Calculated properties

a-InGaZnO4 model prepared by cooling at 270 K/ps, O atom (bonded to 4 In; to 3 In without the defect; 3.35 Å from the defect) at an O vacancy (charge 0; the missing O was bonded to 1 In, 1 Ga and 2 Zn; nearest metals Ga at 1.5 Å, In at 1.9 Å, Zn at 2.2 Å, Zn at 2.5 Å and In at 3.5 Å) / LAK on r2SCAN geometries (remark: such values missed their lab check; a learned potential made the glass) / C_Q(¹⁷O) 2.84 MHz